PBE-D3 predicts that HF + O=C(O)C(F)(F)C(F)F (300 °C, 15000 Pa) (remark: the pressure is the additive's, beside 1,000 Pa of HF) has a helper-assisted transition-state energy on nitride of -0.60 eV, a branching fraction of the additive-assisted channel in nitride etching of 0.31, a co-reactant-assisted TS energy on oxide of 0.02 eV, a log10 of the nitride etching rate in nm min⁻¹ of -0.04 and a log10 selectivity towards nitride of 2.66.